Formula  Space group  Functional  Remark  Result
MgSc2HfO6  R-3  DD-RSH-CAM  -  calculated bandgap energy 8.03 eV
ordered Lu2Se2.5S0.5  P-1  DFT-PBEsol  without LO-TO splitting  highest phonon wavenumber at q = 0 (without LO–TO splitting) 271 cm^-1